Calculated properties

monoclinic Na$_3$TaF$_8$ (#15), (100) biaxial strain, ε = +2% / r2SCAN meta-GGA / first-shell F bond distance (max.): 2.542 Å / ε$_{zz}$ (z normal to the (100) plane): -1.432 %
FeCu2 (P21/m) / BEEF-vdW (remark: not the ground state; doubtful: it includes the strain energy of another functional's geometry) / formation energy: 0.24 eV/atom
CoAuSn2 (P-3m1) / rSCAN (remark: doubtful: it includes the strain energy of another functional's geometry) / formation energy: -0.03 eV/atom
trigonal Zr$_3$Pt$_2$NiGe$_3$ (#156) / HSE06 hybrid DFT / formation energy: -1.09 eV/atom
tetragonal CHN, at p = 1 GPa / DFT-LDA / lowest Γ-point phonon frequency excluding acoustic modes (imaginary reported as negative): 289.7 cm⁻¹
Sb4SSeTe4, free-standing 2D crystal, uniaxially strained by +2% along a shortest lattice vector, transverse dimensions unchanged / revTPSS (remark: doubtful) / electron affinity χ: 4.31 eV
Sr2HfSnS6 (P4mm) / DFT-LDA / electronic density of states near the Fermi level (within about 0.2 eV): 0.130 states/eV per atom
orthorhombic Fe$_3$Pd$_2$Ni (#74) / PET-OMat-S (machine-learned potential) / B$_0$: 152 GPa
monoclinic SiIBr$_2$ (#12) / rev-vdW-DF2 / formation energy: -0.86 eV/atom
hexagonal CmCl$_3$ (#176), sheared by +1.2% between the [11-20] and [1-100] axes / GGA-PBEsol / magnetic moment: 1.75 Bohr magnetons per atom
trigonal La$_2$Y$_3$LuO$_9$ (#156), -3.6% strain applied along the [0001] axis / r2SCAN meta-GGA / a: 3.778 Å / unit-cell parameter c: 17.13 Å / theoretical density: 6.773 g/cm3 / mean nearest-neighbour distance: 2.313 Å / distance from oxygen to the closest atom in its first coordination shell: 2.181 Å / first-shell O bond distance (max.): 3.121 Å
monoclinic GeCu$_2$O$_4$ (#15) / r2SCAN meta-GGA / volume per atom: 10.8 Å³ per atom
tetragonal SrMg$_2$Ir$_4$Si$_4$ (#121), -1% strain applied along the [100] axis / GGA-PBEsol / volume per atom: 17.7 Å³ per atom
tetragonal TaPd$_6$Al (#123), -1% strain applied along the [001] axis / HSE06 hybrid DFT / calculated energy gap: 0.00 eV
rhombohedral BaSrRhPb (#160) / PET-OMat-S (machine-learned potential) / lowest Γ-point phonon frequency excluding acoustic modes (imaginary reported as negative): 48.64 cm⁻¹
tetragonal W$_5$Mn$_3$ (#123) / vdW-DF-C09 / electronic density of states near the Fermi level (within about 0.2 eV): 1.251 states/eV per atom / DOS spin polarization near E$_F$: 48.75 % / largest single-site spin moment (m$_{max}$): 1.104 μ_B
TiSn3O8 (Immm), +2% biaxial strain in the (001) plane / TASK / calculated direct band gap: 2.917 eV
monoclinic Au$_5$In (#10) / HSE06 hybrid DFT / formation energy: -0.10 eV/atom
β-MoB, -0.8% strain applied along the [010] axis / r2SCAN+D3(BJ)-ATM / energy relative to the unstrained structure: 0.914 meV/atom / stress along the uniaxial loading direction (positive for tension): -3.661 GPa
trigonal BiGaSO$_6$ (#149) / r2SCAN meta-GGA / conduction-band effective mass: 0.70 m0
TaSn4S7Se3 (P3m1) / r2SCAN+D3(BJ) / formation energy: -0.62 eV/atom
tetragonal RuAl$_2$ (#139), -1% strain applied along the [110] axis / r2SCAN meta-GGA / a: 3.107 Å / unit-cell parameter c: 8.471 Å / theoretical density: 6.296 g/cm3 / mean nearest-neighbour distance: 2.566 Å / distance from ruthenium to the closest atom in its first coordination shell: 2.566 Å / first-shell Ru bond distance (max.): 3.107 Å [expt.: unstrained RuAl2 (Fddd): density 6.206 g/cm³ (X-ray)]
trigonal NaCrSe$_2$ (#164) / r2SCAN meta-GGA / formation energy: -1.10 eV/atom
Ni5Co2Ag4 (Cm) / GGA-PBEsol / magnetic moment: 0.56 Bohr magnetons per atom
monoclinic YScTl$_2$S$_4$ (#10) / mBJ / harmonic average of the effective mass of holes over crystal directions: 0.391 m0
rhombohedral PbReF$_6$ (#166) / HSE06 hybrid DFT / volume per atom: 14.2 Å³ per atom
cubic Sr$_4$Ga$_6$O$_{12}$S (#217), (001) biaxial strain, ε$_∥$ = +2.25%, ε$_⊥$ = 0 / GGA-PBEsol / calculated energy gap: 2.30 eV
tetragonal Li$_2$GeBr$_4$ (#139) / r2SCAN+rVV10 / a: 5.412 Å / unit-cell parameter c: 13.73 Å / theoretical density: 3.355 g/cm3 / mean nearest-neighbour distance: 2.517 Å
cubic HfFeCu$_4$ (#216) / r2SCAN meta-GGA / magnetic moment: 0.34 Bohr magnetons per atom
rock salt CdS (#225) / GW (G₀W₀@PBE) / calculated direct band gap: 2.426 eV [expt.: CdS (P63mc): band gap 2.4 eV (bulk)]
Ru3Si2B2 (Cmmm) / TM / calculated energy gap: 0.00 eV
Zr$_2$InN MAX phase / r2SCAN meta-GGA / volume per atom: 17.5 Å³ per atom